DFT results

At the PET-OMAD-S (machine-learned potential) level, Mg6Ga2N (Fm-3m) shows a formation enthalpy of -0.30 eV per atom.
According to r2SCAN meta-GGA, LaBiO3 (R-3) has a length of lattice vector a of 6.328 Å, a c of 14.96 Å, a ρ of 7.604 g/cm³ and a ⟨d_NN⟩ of 2.225 Å.
At the DFT (PBEsol) level, Ba4N2HBr (R-3m) (-1.5% biaxial strain in the (0001) plane) shows a lowest optical-branch frequency at the BZ center (negative for an imaginary mode) of 22.81 cm^-1.
At the r2SCAN meta-GGA level, LaAlS2 (Pmn21) shows a calculated VBM–CBM gap of 1.39 eV.